Ca3PbSe4 (Pmmm) was studied in DFT (LDA), where its volume per atom equals 25 Å3/atom.

SmB5P (P4mm) was studied in DFT-PBE, where its calculated energy band gap equals 0.0 eV.